First-principles data

| Crystal | Functional | Lowest optical-branch frequency at the BZ center (negative for an imaginary mode) [cm-1] |
|---|---|---|
| B32 lithium aluminide | PBEsol | 275.7 |